Crystal & Space group & Functional & Result \\
\hline
Al3Au3Y & P2_1/m, monoclinic & r2SCAN & C46 12.5 GPa \\
wilkmanite (Ni3Se4) & - & r2SCAN & plasma energy 3.32 eV; root-mean-square Fermi velocity 4.18 ×10⁵ m/s; figure of merit ρ_0λ 20.8 ×10⁻¹⁶ Ω m²; lowest Drude plasma frequency 3.18 eV; ω_p,max 3.54 eV; resistivity scaling figure of merit ρλ for the best axis 18.8 ×10⁻¹⁶ Ω m² \\